| Formula | Case | Theory | Remark | Initial-state In 1s core-level binding energy shift relative to the In average in the defect-free film [eV] | Initial-state In 1s core-level binding energy shift relative to the same atom in the defect-free structure [eV] |
|---|---|---|---|---|---|
| amorphous multicomponent oxide with In, Ga and Zn cations in a mole ratio of 2:1:1 | In atom (bonded to 6 O; 3.95 Å from the defect) at an O vacancy holding one H (charge +1; as H on metal; the missing O was bonded to 2 Ga and 1 Zn; nearest metals Ga at 1.8 Å, Zn at 1.9 Å, Ga at 2.6 Å, Ga at 2.7 Å and Ga at 3.7 Å) | r²SCAN | not checked against measurements; a learned potential made the glass; without the cell's charged background, about 0.2 eV higher per unit of positive charge; with the core hole its sign may differ | -0.25 | 0.23 |
| amorphous In2O3 | In atom (bonded to 5 O; 3.42 Å from the defect) at an O vacancy (charge +2; the missing O was bonded to 3 In; nearest metals In at 2.2 Å, In at 2.6 Å, In at 2.7 Å, In at 3.4 Å and In at 3.7 Å) | r²SCAN | not checked against measurements; a learned potential made the glass; includes a lasting rearrangement of the glass; without the cell's charged background, about 0.2 eV higher per unit of positive charge; with the core hole its sign may differ | 0.31 | 0.11 |
| amorphous multicomponent oxide with In, Ga and Zn cations in a mole ratio of 4:1:1 | In atom (neighbours O at 2.06, 2.12, 2.15, 2.17 and 2.23 Å; nearest metal In at 3.16 Å; 3.5 Å from the defect) at interstitial H (charge +1; as a hydroxyl; nearest metals In at 2.6 Å, In at 2.6 Å, In at 2.7 Å, In at 3.2 Å and In at 3.5 Å) | r²SCAN | not checked against measurements; a learned potential made the glass; the structure isn't a minimum in HSE06; without the cell's charged background, about 0.2 eV higher per unit of positive charge; with the core hole its sign may differ | 0.14 | 0.28 |
| amorphous In-Ga-O with In:Ga = 2:1 | In atom (bonded to 5 O; to 6 O without the defect; 2.71 Å from the defect) at an O vacancy (charge +2; the missing O was bonded to 3 In and 1 Ga; nearest metals In at 2.1 Å, Ga at 2.1 Å, In at 2.4 Å, In at 2.7 Å and Ga at 3.1 Å) | r²SCAN | not checked against measurements; a learned potential made the glass; without the cell's charged background, about 0.2 eV higher per unit of positive charge; with the core hole its sign may differ | 0.47 | 0.46 |
| amorphous InGaZnO4 | In atom (bonded to 6 O; 3.47 Å from the defect) at interstitial H (charge -1; as H on metal; nearest metals Zn at 1.7 Å, In at 2.1 Å, Zn at 2.9 Å, Ga at 3.0 Å and In at 3.2 Å) | r²SCAN | not checked against measurements; a learned potential made the glass; usually not the lowest form at this charge; includes a lasting rearrangement of the glass; without the cell's charged background, about 0.2 eV higher per unit of positive charge; with the core hole its sign may differ | -0.19 | 0.07 |
| amorphous multicomponent oxide with In, Ga and Zn cations in a mole ratio of 4:2:3 | In atom (bonded to 5 O and 1 H; to 6 O without the defect; 1.91 Å from the defect) at interstitial H (charge -1; as H on metal; nearest metals In at 1.9 Å, In at 1.9 Å, Zn at 3.5 Å, Zn at 3.5 Å and In at 3.6 Å) | r²SCAN | not checked against measurements; a learned potential made the glass; usually not the lowest form at this charge; includes a lasting rearrangement of the glass; without the cell's charged background, about 0.2 eV higher per unit of positive charge; with the core hole its sign may differ | -0.06 | 0.35 |
| amorphous multicomponent oxide with In, Ga and Zn cations in a mole ratio of 1:1:4 | In atom (with a share of the trapped electrons; neighbours O at 2.07, 2.15 and 2.42 Å; nearest metal Zn at 2.80 Å; 2.72 Å from the defect) at interstitial H (charge -1; as a hydroxyl; nearest metals Zn at 2.5 Å, Zn at 2.6 Å, In at 2.7 Å, In at 2.8 Å and Zn at 2.9 Å) | r²SCAN | not checked against measurements; a learned potential made the glass; it may ionize in a larger cell; metals trap two of the electrons, and in HSE06 such forms are almost never as stable as charge +1; without the cell's charged background, about 0.2 eV higher per unit of positive charge; with the core hole its sign may differ | 0.08 | 0.12 |
| amorphous multicomponent oxide with In, Ga and Zn cations in a mole ratio of 3:1:2 | In atom (bonded to 5 O; 3.45 Å from the defect) at interstitial H (charge -1; as H on metal; nearest metals In at 1.7 Å, Ga at 2.9 Å, In at 3.0 Å, In at 3.4 Å and In at 3.4 Å) | r²SCAN | not checked against measurements; a learned potential made the glass; usually not the lowest form at this charge; without the cell's charged background, about 0.2 eV higher per unit of positive charge; with the core hole its sign may differ | 0.00 | 0.01 |
| amorphous multicomponent oxide with In, Ga and Zn cations in a mole ratio of 5:1:3 | In atom (bonded to 5 O; 3.83 Å from the defect) at an O vacancy (charge 0; the missing O was bonded to 3 In and 1 Zn; nearest metals Zn at 1.6 Å, In at 2.0 Å, In at 2.2 Å, In at 2.4 Å and In at 3.6 Å) | r²SCAN | not checked against measurements; a learned potential made the glass; it may ionize in a larger cell; with the core hole its sign may differ | 0.01 | -0.05 |
| amorphous multicomponent oxide with In, Ga and Zn cations in a mole ratio of 5:1:6 | In atom (bonded to 5 O; 3.79 Å from the defect) at interstitial H (charge +1; as a hydroxyl; nearest metals Zn at 2.6 Å, Ga at 2.7 Å, Zn at 2.8 Å, Zn at 2.8 Å and In at 2.9 Å) | r²SCAN | not checked against measurements; a learned potential made the glass; without the cell's charged background, about 0.2 eV higher per unit of positive charge; with the core hole its sign may differ | 0.15 | 0.00 |
| amorphous multicomponent oxide with In, Ga and Zn cations in a mole ratio of 3:1:1 | In atom (bonded to 5 O; 3.45 Å from the defect) at an O vacancy (charge 0; the missing O was bonded to 1 In and 2 Ga; nearest metals Ga at 1.6 Å, In at 1.7 Å, Ga at 2.4 Å, Zn at 2.6 Å and In at 3.4 Å) | r²SCAN | not checked against measurements; a learned potential made the glass; with the core hole its sign may differ | 0.43 | -0.03 |
| amorphous multicomponent oxide with In, Ga and Zn cations in a mole ratio of 10:1:1 | In atom (bonded to 6 O; 2.82 Å from the defect) at interstitial H (charge -1; as a hydroxyl; nearest metals In at 2.6 Å, Ga at 2.6 Å, Ga at 2.8 Å, In at 2.8 Å and In at 3.1 Å) | r²SCAN | not checked against measurements; a learned potential made the glass; it may ionize in a larger cell; metals trap two of the electrons, and in HSE06 such forms are almost never as stable as charge +1; includes a lasting rearrangement of the glass; without the cell's charged background, about 0.2 eV higher per unit of positive charge; with the core hole its sign may differ | 0.24 | 0.22 |